Q: What does r²SCAN+rVV10 on rescaled rev-vdW-DF2 geometries give for substitutional Ta on one Si site 0.5 Å below the Si-terminated (112) surface of tetragonal WSi<sub>2</sub> (remark: the same calculation in rev-vdW-DF2 missed its lab check on pure metals)?
A: The formation energy of substitutional Ta on the Si site (referenced to the elemental solids) is 1.16 eV and the energy change on moving the impurity to this site from an equivalent site 4.4 Å below the surface is -0.47 eV.

Q: What does BEEF-vdW on rescaled rev-vdW-DF2 geometries give for the Cu(100) slab with a single S-for-Cu substitution at 1.8 Å depth (remark: the same calculation in rev-vdW-DF2 missed its lab check on pure metals; metastable, as the impurity lies over 1 eV lower away from the site)?
A: The ΔE for host + H<sub>2</sub>S(g) → host with S replacing one Cu + H<sub>2</sub>(g) + Cu(s) is 0.81 eV and the energy change on moving the impurity to this site from an equivalent site 5.4 Å below the surface is 0.12 eV.

Task: estimate the rev-vdW-DF2 result for Mo substituting for one Al atom at a depth of 2.1 Å in Al/Co-terminated CoAl(110) (remark: this method missed its lab check on pure metals).
Answer: formation energy of substitutional Mo on the Al site (referenced to the elemental solids) 1.10 eV and energy change on moving the impurity to this site from an equivalent site 4.1 Å below the surface -0.58 eV

Task: estimate the rev-vdW-DF2 result for C in place of one Mo atom 2.5 Å below the Mo(111) surface (C relaxes off the site) (remark: this method missed its lab check on pure metals; metastable, as a structure with a displaced host atom lies over 1 eV lower).
Answer: substitutional incorporation energy (C supplied by gaseous CH<sub>4</sub> minus 2 H<sub>2</sub>, displaced Mo going to crystalline Mo) 3.43 eV and energy change on moving the impurity to this site from an equivalent site 5.2 Å below the surface -0.35 eV

Task: estimate the RPBE on rescaled rev-vdW-DF2 geometries result for substitutional As at a top-layer Ni site of the Ni-terminated δ-Ni<sub>2</sub>Si(100) surface (axes chosen so that b < a < c) (remark: the same calculation in rev-vdW-DF2 missed its lab check on pure metals; the clean slab may be magnetic; metastable, as the impurity lies lower away from the site).
Answer: reaction energy for substituting As for Ni, consuming AsH<sub>3</sub>(g) and releasing 3/2 H<sub>2</sub>(g) and ferromagnetic Ni(s) -0.58 eV

Task: estimate the r²SCAN result for Ti-site In in amorphous TiN (averaged over sites) (remark: not checked against measurements; a learned potential made the glass).
Answer: substitutional formation energy referenced to bulk In and bulk Ti 4.20 eV

Q: What does r²SCAN+rVV10 on rescaled rev-vdW-DF2 geometries give for one Mo atom filling a single Ni vacancy 4.2 Å beneath the Al/Ni-terminated (110) facet of NiAl (remark: the same calculation in rev-vdW-DF2 missed its lab check on pure metals)?
A: The substitution energy ΔE<sub>sub</sub> (Mo source: solid Mo, Ni sink: bulk ferromagnetic Ni) is 1.84 eV.

Q: What does rev-vdW-DF2 give for substitutional Ga on one Si site 4.4 Å below the Si-terminated (112) surface of tetragonal MoSi<sub>2</sub> (remark: this method missed its lab check on pure metals)?
A: The Ga-on-Si defect formation energy E<sub>f</sub> (chemical potentials: gas-phase GaH<sub>3</sub> − 3/2 H<sub>2</sub> for Ga, elemental solid for Si) is -0.88 eV.

Q: What does rev-vdW-DF2 give for CuAl<sub>2</sub>(001) (θ phase, Al termination) with W on one top-plane Al site (remark: this method missed its lab check on pure metals)?
A: The formation energy of substitutional W on the Al site (referenced to the elemental solids) is 1.96 eV and the energy change on moving the impurity to this site from an equivalent site 4.7 Å below the surface is 0.72 eV.

Q: What does BEEF-vdW on rescaled rev-vdW-DF2 geometries give for Cu in place of one Sc atom 2.6 Å below the Sc-terminated ScSi(010) surface (axes c < a < b) (remark: the same calculation in rev-vdW-DF2 missed its lab check on pure metals)?
A: The formation energy of substitutional Cu on the Sc site (referenced to the elemental solids) is 2.57 eV.

Task: estimate the BEEF-vdW on rescaled rev-vdW-DF2 geometries result for H in place of one Si atom 3.1 Å below the Si-terminated C54-TiSi2(111) surface (axes a < b < c, H sits at the side of the vacancy, whose formation is included) (remark: the same calculation in rev-vdW-DF2 missed its lab check on pure metals; the clean surface is partly reconstructed).
Answer: substitution energy (H taken from gaseous ½ H2, Si returned to solid Si) 1.66 eV and energy change on moving the impurity to this site from an equivalent site 4.4 Å below the surface -0.44 eV

Q: What does rev-vdW-DF2 give for Ti_Ru in the outermost atomic layer of Ru(0001) (remark: this method missed its lab check on pure metals)?
A: The formation energy of substitutional Ti on the Ru site (referenced to the elemental solids) is -1.46 eV and the energy change on moving the impurity to this site from an equivalent site 4.2 Å below the surface is -0.49 eV.